DFT results

HSE06 on r²SCAN geometries gives an O atom (bonded to 2 In, 1 Ga and 1 Zn; 3.35 Å from the defect) at an O vacancy holding two H (charge +2; as one H on metal and a hydroxyl; the missing O was bonded to 3 In and 1 Zn; nearest metals Zn at 1.9 Å, In at 2.1 Å, In at 2.2 Å, Ga at 3.7 Å and In at 3.8 Å) in non-crystalline In–Ga–Zn oxide with [In]:[Ga]:[Zn] = 2:1:2 (remark: such values missed their lab check; a learned potential made the glass) a C_Q (e²qQ/h) of ¹⁷O of -3.90 MHz.

r²SCAN with semicore states gives an O atom (bonded to 4 Zn at 1.95 to 2.09 Å) in amorphous gallium-zinc oxide (1:5 Ga:Zn) (quenched structure 3, no defects) (remark: such values missed their lab check; a learned potential made the glass) a C_Q (e²qQ/h) of ¹⁷O of 3.01 MHz.